Computed values

At the PBE level, F6 Fe1 Mn1 Zn1 [No. 12] shows an energy of formation of -2.17 eV/atom. According to r²SCAN+rVV10, Ba1 Be1 H4 O4 [No. 88] has an energy of formation of -1.93 eV/atom. According to r²SCAN, Cl4 Cu1 Mn1 [No. 82] has an energy of formation of -1.12 eV/atom. At the r²SCAN level, Ag2 Au5 K2 Rb1 [No. 65] shows an energy of formation of -0.24 eV/atom. According to r²SCAN+U, Na3Fe6O10 [P1] has an energy of formation of -1.69 eV/atom. At the r²SCAN+rVV10 level, As1 Rh1 Te1 [No. 31] shows an energy of formation of -0.55 eV/atom. At the r²SCAN level, MgAs4 [P41212] shows an energy of formation of -0.30 eV/atom. Experiment gives it a formation enthalpy of -0.261 eV/atom (298 K). At the PBE level, Na2Ca8Pb3Bi2 [I4/mmm] shows an energy of formation of -0.55 eV/atom. According to r²SCAN, Mn4 O3 [No. 111] has an energy of formation of -1.58 eV/atom. According to PBEsol, La2 Mg1 Si2 [No. 127] has an energy of formation of -0.68 eV/atom. At the r²SCAN level, TlGaO2 [P212121] shows an energy of formation of -1.55 eV/atom. According to PBE, Cu1 K1 Mn3 S4 [No. 46] (ISPIN = 1) has an energy of formation of -0.57 eV/atom.